Simulation summary

[RS-DDH] Al₄AsSb₃ (space group No. 115), uniaxial strain ∥ [100]: +1%: calculated band gap = 1.35 eV